Computed values

- wurtzite AlN in P63mc, Li on Al's site next to Ti on Al's site, charge +1, spin 1, about C1 symmetry, nucleus: Ti with 4 N at 1.84 to 1.94 Å, part of the defect, 5.0 Å from the atom with the most spin: PBEsol on HSE06 geometries (remark: not checked against measurements; the ground state is unsure; the sign means little, as η is near 1) quadrupole coupling eQVzz/h of ⁴⁷Ti 20.6 MHz
- tetragonal SrTiO3 in I4/mcm, Ru on Ti's site, charge +1, spin 3/2, about C1 symmetry, nucleus: Ti with 6 O at 1.87 to 2.04 Å, 3.93 Å from the atom with the most spin, mean of 3 alike: HSE06 (remark: not checked against measurements; some of the distortion may be the host's own) quadrupole coupling eQVzz/h of ⁴⁷Ti 10.4 MHz, field-gradient asymmetry η 0.55
- anatase TiO$_{2}$, Ni-on-Ti substitution, charge -2, spin 1, about D2d symmetry, nucleus: Ti with 6 O at 1.83 to 2.00 Å, 3.74 Å from the atom with the most spin, mean of 4 alike: HSE06 (remark: not checked against measurements) quadrupole coupling eQVzz/h of ⁴⁷Ti -22.1 MHz, field-gradient asymmetry η 0.27
- HfO$_{2}$ in Pca2$_{1}$, Ti-on-Hf substitution, charge -1, spin 1/2, about C1 symmetry, nucleus: Ti with 7 O at 2.03 to 2.39 Å, part of the defect and with the most spin: DD-PBE0 on HSE06 geometries (remark: not checked against measurements; the electron may be partly the host's own) quadrupole coupling eQVzz/h of ⁴⁷Ti 58.2 MHz